Si-I, tin–hydrogen defect pair (Sn_Si–H_i), total spin moment of 0 μB in the +1 charge state and 1 μB in the 0 charge state, with a metastable structure in the 0 charge state by HSE06 (remark: one charge is never the lowest (negative U)) → mass-weighted displacement ΔQ between charge states +1 and 0 2.39 amu^½ Å, maximum atomic displacement between charge states +1 and 0 0.44 angstrom
self-diffusion along the Σ9 (221)[1-10] symmetric tilt GB in fcc Ag by PBEsol (remark: the same calculation in r2SCAN missed its lab check) → Ag vacancy migration energy along [1-10] 0.20 eV, Ag vacancy migration energy along [11-4] 0.20 eV, E_m(Ag_i) along [1-10], self-interstitial 0.36 eV